Compound; Symmetry; Case; Theory; Remark; Result
PdNi2Zn3; P4/mmm; -; HSE06; -; calculated energy band gap 0.0 eV
wurtz-stannite Ag2CdSiS4; -; Ag-site Zn (Zn_Ag), 1 out of 8; r2SCAN; -; ΔE_sub 0.6 eV
CoPdNi(100) surface; C2/m; film 15.9 angstroms in thickness; HSE06; -; net magnetization 1.1 μB per atom
In5N2P2Sb(100) surface; I-4m2; film 5.9 angstroms in thickness; HISS; doubtful; workfunction 4.2 eV